Relaxed structures from a DFT study of In on Ga's site at the perfect screw dislocation in GaP (F-43m)

They can include metastable forms and reference structures, such as a clean host or a free molecule. Learned potentials proposed many of the starting structures, and made any amorphous part.

The defect in the dipole's cell (Ga287InP288, charge -2), relaxed in r2SCAN:
576
Lattice="20.4179 -18.8984 1.9269 19.8643 18.8984 -1.9277 0 0 15.4207" pbc="T T T"
Ga 28.944 9.837 -0.928
Ga 13.307 6.632 -0.655
P 13.311 8.989 -0.732
P 26.705 9.094 -0.723
Ga 15.537 9.787 -0.579
Ga 24.451 13.037 -0.572
P 17.8 5.883 -0.487
P 24.488 5.936 -0.539
Ga 20.023 6.691 -0.469
P 20.012 9.053 -0.511
Ga 22.237 9.862 -0.546
P 15.537 12.143 -0.548
P 22.228 12.225 -0.488
Ga 17.753 12.957 -0.457
Ga 17.828 3.525 -0.346
P 17.734 15.315 -0.316
Ga 19.941 16.137 -0.284
In 32.379 0.287 0.012
Ga 39.138 0.381 0.025
P 19.869 18.493 -0.026
Ga 5.563 0.463 0.099
P 24.707 -3.512 0.363
Ga 13.574 -2.843 0.367
Ga 26.936 -2.682 0.431
P 5.474 2.81 0.371
Ga 28.882 0.458 0.471
Ga 34.588 3.505 0.453
Ga 7.698 3.562 0.606
Ga 11.347 -6.052 0.748
P 11.392 -3.732 0.665
P 32.364 2.779 0.684
P 7.701 5.931 0.705
P 29.229 -6.653 0.79
Ga 30.076 6.685 0.884
P 9.941 9.043 0.935
Ga 9.934 6.679 1.019
P 30.079 9.054 0.955
P 9.087 -6.697 1.079
Ga 31.45 -5.863 1.131
P 31.427 -3.478 1.185
P 27.82 6.012 1.185
Ga 12.183 9.791 1.151
Ga 25.59 9.888 1.239
P 12.237 2.678 1.29
Ga 27.838 3.674 1.261
P 14.443 5.85 1.313
P 25.59 12.256 1.31
Ga 16.668 6.651 1.417
Ga 23.37 6.722 1.394
P 16.663 9.01 1.364
P 23.362 9.087 1.366
Ga 18.886 9.82 1.417
Ga 14.417 12.916 1.376
P 4.557 -3.496 1.52
Ga 33.674 -2.822 1.541
Ga 6.768 -2.659 1.453
P 10.3 -0.551 1.504
P 25.628 2.798 1.536
Ga 14.455 3.49 1.462
P 21.144 5.915 1.467
P 18.878 12.179 1.463
Ga 21.096 12.993 1.463
P 18.949 2.737 1.617
Ga 21.167 3.552 1.602
P 21.066 15.351 1.614
Ga 12.439 0.354 1.842
Ga 25.573 0.42 1.843
P 16.818 -0.437 1.942
P 23.389 -0.38 1.918
Ga 2.193 0.422 1.928
Ga 19.024 0.383 1.888
P 33.651 -0.493 2.021
P 6.688 -0.321 2.005
Ga 35.827 0.359 1.981
P 19.219 -16.158 2.212
Ga 21.431 -15.338 2.222
P 21.336 -3.546 2.195
Ga 16.886 -2.793 2.184
Ga 23.554 -2.726 2.227
P 19.148 -6.712 2.348
Ga 21.371 -5.903 2.347
P 14.671 -3.605 2.314
P 35.741 2.712 2.319
Ga 4.357 3.589 2.311
P 21.414 -12.977 2.354
Ga 16.942 -12.236 2.406
Ga 23.636 -12.169 2.422
P 23.638 -9.806 2.447
Ga 19.159 -9.072 2.398
Ga 14.681 -5.964 2.445
P 14.722 -13.026 2.511
P 16.937 -9.874 2.452
P 25.869 -6.631 2.497
P 28.128 -3.462 2.499
Ga 10.196 -2.797 2.503
Ga 25.864 -8.991 2.572
P 8.823 2.887 2.619
Ga 12.455 -9.108 2.662
P 12.459 -6.75 2.673
Ga 28.111 -5.835 2.662
Ga 31.209 3.554 2.691
P 31.211 5.914 2.769
Ga 8.744 0.567 2.895
Ga 28.948 9.86 2.931
Ga 28.823 0.605 2.973
P 11.08 5.869 3.013
P 32.608 -6.755 3.053
Ga 7.964 -5.859 3.065
Ga 11.077 3.5 3.114
Ga 26.702 6.76 3.148
P 13.31 8.997 3.12
P 26.705 9.119 3.146
P 7.987 -3.481 3.223
Ga 30.352 -2.765 3.184
P 28.955 2.937 3.175
Ga 13.313 6.639 3.2
P 24.481 5.952 3.321
P 20.01 9.046 3.344
Ga 15.539 9.784 3.278
Ga 22.234 9.856 3.309
P 15.54 12.139 3.311
Ga 24.45 13.028 3.278
P 34.834 -3.632 3.436
Ga 24.5 3.587 3.443
P 17.792 5.871 3.369
Ga 20.017 6.684 3.386
P 22.227 12.218 3.366
Ga 17.757 12.955 3.399
Ga 3.41 -2.722 3.505
P 15.589 2.7 3.451
Ga 17.814 3.51 3.512
P 17.737 15.314 3.543
Ga 37.035 -2.798 3.558
P 22.28 2.778 3.552
Ga 19.943 16.138 3.577
P 3.269 -0.376 3.835
P 20.126 -0.409 3.841
P 37.007 -0.441 3.837
P 26.774 -0.315 3.788
Ga 15.629 0.354 3.813
Ga 22.312 0.421 3.814
P 13.381 -0.458 3.916
Ga 5.447 0.43 3.918
Ga 39.194 0.384 3.871
P 19.874 18.493 3.853
Ga 32.58 0.353 3.977
P 22.562 -16.121 4.126
P 18.004 -3.582 4.126
Ga 20.217 -2.763 4.094
Ga 18.09 -15.379 4.176
P 24.695 -3.496 4.215
Ga 13.524 -2.808 4.222
P 5.485 2.8 4.228
P 18.069 -13.014 4.312
Ga 20.29 -12.205 4.292
P 20.284 -9.842 4.328
P 22.501 -6.672 4.299
Ga 18.029 -5.94 4.27
Ga 26.915 -2.655 4.283
P 30.425 -0.539 4.259
Ga 34.593 3.491 4.307
P 24.759 -12.951 4.355
Ga 15.814 -9.105 4.397
Ga 22.509 -9.033 4.36
P 15.81 -6.745 4.359
Ga 24.729 -5.857 4.382
Ga 13.588 -12.256 4.483
Ga 26.983 -12.161 4.522
P 13.591 -9.898 4.545
P 26.986 -9.805 4.522
P 11.278 -3.506 4.502
P 32.376 2.69 4.494
Ga 7.687 3.675 4.501
P 29.235 -6.695 4.648
Ga 11.299 -5.901 4.597
P 7.683 6.003 4.574
Ga 29.225 -9.052 4.737
Ga 30.064 6.696 4.748
P 9.944 9.042 4.792
P 30.074 9.06 4.812
P 9.079 -6.668 4.941
Ga 9.937 6.684 4.873
Ga 31.499 -6.041 4.973
P 31.54 -3.721 5.024
P 27.82 5.978 5.047
Ga 12.191 9.767 5.025
Ga 27.821 3.617 5.143
Ga 25.578 9.897 5.102
P 12.224 2.631 5.176
P 14.434 5.835 5.172
P 16.663 9.001 5.219
P 23.355 9.087 5.226
P 25.574 12.255 5.174
Ga 14.416 12.916 5.231
Ga 6.787 -2.695 5.283
Ga 14.447 3.468 5.33
P 21.137 5.918 5.325
Ga 16.664 6.64 5.275
Ga 23.361 6.723 5.255
Ga 18.886 9.816 5.273
P 18.882 12.178 5.318
Ga 21.102 12.994 5.318
P 4.564 -3.511 5.369
Ga 33.723 -2.847 5.37
P 25.605 2.813 5.382
Ga 8.717 0.526 5.512
P 18.945 2.739 5.473
Ga 21.162 3.557 5.46
P 21.078 15.355 5.467
P 16.81 -0.443 5.743
Ga 19.005 0.383 5.721
Ga 25.638 0.452 5.659
P 33.773 -0.498 5.762
P 6.58 -0.369 5.793
P 23.431 -0.365 5.761
Ga 2.206 0.421 5.82
Ga 35.925 0.351 5.808
Ga 12.351 0.319 5.912
Ga 16.876 -2.796 6.027
P 19.231 -16.159 6.067
Ga 21.44 -15.342 6.076
P 14.664 -3.611 6.139
P 21.338 -3.542 6.055
Ga 23.554 -2.715 6.088
P 21.418 -12.981 6.209
P 19.148 -6.712 6.208
Ga 21.371 -5.901 6.205
P 35.754 2.697 6.166
Ga 4.356 3.587 6.153
Ga 16.938 -12.243 6.264
Ga 23.639 -12.173 6.278
P 16.934 -9.879 6.312
P 23.632 -9.814 6.302
Ga 19.157 -9.074 6.257
P 25.854 -6.661 6.345
Ga 14.679 -5.97 6.288
P 28.087 -3.52 6.321
P 14.715 -13.04 6.374
Ga 25.862 -9.02 6.422
P 8.819 2.764 6.41
Ga 12.451 -9.108 6.488
P 12.451 -6.747 6.471
Ga 28.092 -5.879 6.508
Ga 31.174 3.494 6.534
Ga 10.196 -2.89 6.571
P 30.416 -0.567 6.567
P 31.2 5.872 6.607
Ga 30.345 -2.904 6.837
Ga 28.941 9.848 6.792
P 32.617 -6.79 6.941
Ga 7.944 -5.87 6.935
P 10.289 -0.565 6.909
Ga 11.038 3.502 6.946
P 11.066 5.866 6.866
P 28.936 2.804 7.016
Ga 26.694 6.764 6.991
P 13.311 8.981 6.986
P 26.699 9.117 6.997
P 7.948 -3.506 7.111
Ga 13.307 6.626 7.059
Ga 15.538 9.777 7.131
Ga 24.451 13.037 7.145
P 17.799 5.883 7.229
P 24.478 5.948 7.177
Ga 20.022 6.692 7.247
P 20.011 9.053 7.205
Ga 22.236 9.863 7.17
P 15.54 12.132 7.161
P 22.227 12.226 7.228
P 34.831 -3.629 7.298
P 15.614 2.707 7.316
Ga 24.5 3.583 7.314
Ga 17.756 12.951 7.254
Ga 37.033 -2.804 7.417
Ga 3.425 -2.716 7.357
P 22.278 2.776 7.408
Ga 17.828 3.526 7.372
P 17.74 15.309 7.397
Ga 19.945 16.133 7.428
P 26.665 -0.392 7.626
Ga 32.474 0.289 7.601
P 36.982 -0.453 7.716
P 3.358 -0.366 7.702
P 20.103 -0.405 7.691
Ga 15.788 0.365 7.669
Ga 22.31 0.417 7.653
Ga 39.165 0.38 7.738
P 19.878 18.488 7.689
P 13.637 -0.484 7.756
Ga 5.569 0.462 7.812
Ga 28.785 0.563 7.842
Ga 20.206 -2.76 7.949
P 22.56 -16.121 7.989
Ga 18.096 -15.379 8.03
P 17.99 -3.577 7.98
Ga 20.289 -12.209 8.145
Ga 18.019 -5.938 8.126
P 24.689 -3.52 8.064
Ga 13.575 -2.84 8.08
Ga 26.919 -2.715 8.148
P 5.475 2.809 8.084
Ga 34.567 3.452 8.147
P 18.07 -13.018 8.166
P 24.759 -12.952 8.215
P 20.282 -9.849 8.183
Ga 22.506 -9.041 8.215
P 15.795 -6.742 8.216
P 22.496 -6.683 8.154
Ga 24.723 -5.876 8.235
Ga 13.57 -12.258 8.339
Ga 15.801 -9.106 8.254
P 32.347 2.62 8.314
Ga 7.699 3.56 8.318
Ga 26.979 -12.147 8.407
P 13.569 -9.885 8.399
P 26.983 -9.796 8.391
P 11.393 -3.729 8.378
P 7.7 5.929 8.418
P 29.226 -6.694 8.499
Ga 11.348 -6.048 8.462
Ga 29.227 -9.051 8.595
Ga 30.078 6.678 8.6
P 9.939 9.039 8.65
Ga 9.933 6.678 8.732
P 30.08 9.049 8.667
P 9.087 -6.689 8.794
Ga 31.469 -5.967 8.807
P 31.474 -3.622 8.819
P 27.821 6.007 8.886
Ga 12.179 9.791 8.869
P 12.236 2.681 9.003
Ga 27.841 3.671 8.966
P 14.439 5.856 9.032
Ga 25.589 9.889 8.964
P 25.59 12.257 9.029
Ga 16.667 6.654 9.132
Ga 23.368 6.724 9.114
P 16.659 9.014 9.081
P 23.36 9.089 9.083
Ga 18.883 9.822 9.131
Ga 14.406 12.92 9.069
P 4.557 -3.497 9.236
Ga 33.676 -2.824 9.205
Ga 6.768 -2.659 9.167
P 10.3 -0.549 9.216
P 25.632 2.79 9.228
Ga 14.454 3.495 9.178
P 21.144 5.916 9.184
P 18.873 12.181 9.179
Ga 21.092 12.993 9.177
P 18.951 2.738 9.335
Ga 21.17 3.553 9.323
P 21.061 15.351 9.33
P 33.555 -0.483 9.549
Ga 25.592 0.412 9.535
P 23.4 -0.383 9.614
Ga 35.775 0.333 9.639
Ga 2.199 0.421 9.642
Ga 12.438 0.356 9.556
Ga 19.026 0.384 9.614
P 16.819 -0.436 9.661
P 6.688 -0.32 9.72
P 19.222 -16.162 9.927
Ga 21.433 -15.34 9.936
P 21.337 -3.549 9.905
Ga 16.886 -2.793 9.899
Ga 23.557 -2.729 9.942
P 14.672 -3.606 10.027
P 35.715 2.686 10.025
Ga 4.357 3.589 10.023
P 21.411 -12.981 10.066
Ga 16.926 -12.26 10.116
Ga 23.633 -12.174 10.134
Ga 19.152 -9.082 10.11
P 19.144 -6.72 10.058
Ga 21.368 -5.907 10.059
P 14.701 -13.068 10.217
P 16.927 -9.892 10.162
P 23.631 -9.813 10.158
P 25.858 -6.65 10.202
Ga 14.681 -5.966 10.158
P 28.119 -3.508 10.165
Ga 10.196 -2.795 10.216
Ga 25.857 -9.003 10.281
Ga 28.926 0.552 10.339
P 8.824 2.889 10.332
Ga 12.455 -9.112 10.376
P 12.459 -6.753 10.385
Ga 28.098 -5.86 10.363
Ga 31.212 3.476 10.384
P 31.217 5.858 10.458
Ga 8.745 0.569 10.609
Ga 28.949 9.853 10.642
Ga 30.373 -2.791 10.698
P 11.079 5.875 10.727
P 32.597 -6.759 10.776
Ga 7.963 -5.856 10.78
P 28.969 2.852 10.83
Ga 11.076 3.505 10.828
P 13.3 9.018 10.846
P 7.987 -3.479 10.937
Ga 13.309 6.655 10.918
Ga 26.718 6.728 10.87
P 26.712 9.096 10.86
P 24.489 5.941 11.031
Ga 15.531 9.8 10.99
Ga 22.232 9.856 11.024
P 15.522 12.158 11.022
Ga 24.448 13.029 10.993
P 34.819 -3.632 11.118
P 17.792 5.873 11.082
Ga 20.016 6.686 11.1
P 20.008 9.048 11.058
P 22.225 12.219 11.079
Ga 17.742 12.964 11.112
Ga 3.406 -2.722 11.22
P 15.589 2.7 11.164
Ga 17.815 3.512 11.226
Ga 24.524 3.574 11.153
Ga 37.019 -2.798 11.26
P 22.299 2.771 11.265
P 17.715 15.323 11.256
Ga 19.925 16.142 11.288
P 26.865 -0.309 11.413
P 36.97 -0.442 11.514
Ga 15.628 0.355 11.528
Ga 22.356 0.413 11.534
P 30.369 -0.688 11.563
P 13.38 -0.459 11.628
P 3.267 -0.376 11.551
P 20.155 -0.408 11.558
Ga 32.469 0.257 11.586
Ga 5.445 0.432 11.632
Ga 39.164 0.38 11.564
P 19.847 18.497 11.557
P 22.562 -16.123 11.84
P 18.01 -3.584 11.837
Ga 20.226 -2.764 11.807
Ga 18.067 -15.393 11.884
P 24.724 -3.49 11.915
Ga 13.524 -2.809 11.934
P 5.486 2.802 11.94
P 18.058 -13.026 12.023
Ga 20.28 -12.211 12.002
P 20.28 -9.847 12.038
P 22.503 -6.672 12.008
Ga 18.03 -5.943 11.981
Ga 26.962 -2.643 11.965
Ga 34.549 3.455 12.02
P 24.759 -12.951 12.067
Ga 15.809 -9.115 12.107
Ga 22.506 -9.034 12.07
P 15.81 -6.752 12.07
Ga 24.734 -5.851 12.088
Ga 13.581 -12.279 12.192
Ga 26.983 -12.158 12.233
P 26.986 -9.802 12.233
P 11.278 -3.508 12.212
P 32.344 2.619 12.209
Ga 7.688 3.68 12.213
P 13.588 -9.915 12.253
Ga 11.299 -5.905 12.309
P 7.684 6.01 12.286
Ga 29.223 -9.038 12.448
P 29.231 -6.683 12.357
Ga 30.072 6.666 12.445
P 30.076 9.038 12.513
P 9.941 9.06 12.505
Ga 9.937 6.699 12.585
P 9.079 -6.673 12.651
Ga 31.485 -5.978 12.688
P 31.493 -3.664 12.7
Ga 12.177 9.816 12.748
P 27.848 5.901 12.753
Ga 25.582 9.887 12.81
P 12.224 2.632 12.886
Ga 27.88 3.508 12.88
P 14.434 5.839 12.882
P 16.659 9.01 12.928
P 23.358 9.08 12.935
P 25.576 12.247 12.882
Ga 14.401 12.941 12.95
Ga 33.692 -2.858 13.048
Ga 6.785 -2.694 12.995
Ga 14.446 3.47 13.04
P 21.142 5.914 13.034
Ga 16.662 6.648 12.984
Ga 23.368 6.715 12.964
Ga 18.883 9.822 12.983
P 18.876 12.184 13.027
Ga 21.097 12.998 13.027
P 4.562 -3.51 13.083
P 25.633 2.796 13.093
Ga 8.716 0.527 13.225
P 18.952 2.737 13.181
Ga 21.172 3.552 13.168
P 21.071 15.359 13.175
P 33.74 -0.535 13.37
Ga 19.018 0.38 13.429
Ga 25.765 0.444 13.351
P 6.579 -0.368 13.505
P 16.819 -0.444 13.451
P 23.518 -0.365 13.471
Ga 35.872 0.333 13.492
Ga 2.187 0.422 13.528
Ga 12.348 0.319 13.621
Ga 16.879 -2.798 13.736
P 19.215 -16.163 13.776
Ga 21.427 -15.345 13.785
P 14.666 -3.614 13.849
P 21.357 -3.539 13.765
Ga 23.583 -2.716 13.792
P 21.414 -12.983 13.918
P 19.152 -6.714 13.918
Ga 21.377 -5.899 13.915
P 35.729 2.688 13.881
Ga 4.354 3.59 13.861
Ga 16.923 -12.256 13.976
Ga 23.636 -12.171 13.988
P 16.93 -9.887 14.023
P 23.634 -9.811 14.011
Ga 19.154 -9.077 13.968
Ga 14.679 -5.974 13.997
P 28.101 -3.485 14.024
P 14.701 -13.064 14.085
Ga 25.863 -9.009 14.131
P 25.86 -6.65 14.054
P 8.819 2.767 14.12
Ga 12.45 -9.118 14.196
P 12.451 -6.754 14.18
Ga 28.092 -5.838 14.21
Ga 10.195 -2.891 14.28
Ga 31.158 3.48 14.271
P 31.197 5.867 14.315
P 30.293 -0.426 14.355
Ga 30.344 -2.727 14.525
Ga 7.944 -5.873 14.644
P 10.288 -0.566 14.618
P 11.066 5.87 14.574
P 32.59 -6.727 14.675
Ga 11.038 3.504 14.655
Ga 26.713 6.734 14.685
P 7.947 -3.509 14.82
P 28.954 2.721 14.817
P 34.799 -3.605 15.014
P 15.616 2.704 15.02
Ga 24.515 3.569 15.022
Ga 37.006 -2.794 15.135
Ga 3.419 -2.713 15.066
P 22.288 2.771 15.114
Ga 22.345 0.412 15.347
P 3.348 -0.364 15.408
P 20.127 -0.404 15.394
P 26.723 -0.358 15.413
P 36.944 -0.44 15.423
Ga 15.788 0.362 15.373
P 13.636 -0.487 15.462
P 22.556 -16.119 15.696
Ga 18.073 -15.386 15.74
P 17.996 -3.575 15.688
Ga 20.215 -2.759 15.653
Ga 18.022 -5.937 15.834
P 18.066 -13.021 15.876
P 24.761 -12.947 15.924
Ga 20.286 -12.21 15.854
P 20.284 -9.848 15.892
Ga 22.508 -9.037 15.925
P 15.797 -6.741 15.925
P 22.502 -6.678 15.865
Ga 24.73 -5.866 15.944
Ga 13.566 -12.262 16.048
Ga 15.8 -9.106 15.962
Ga 26.981 -12.136 16.117
P 13.569 -9.887 16.108
P 26.989 -9.781 16.101
Ga 29.231 -9.02 16.307
